Computed values

formula; symmetry; theory; atomic volume [Å^3/atom]
DyPdZn intermetallic; P-62m; r2SCAN meta-GGA; 19.3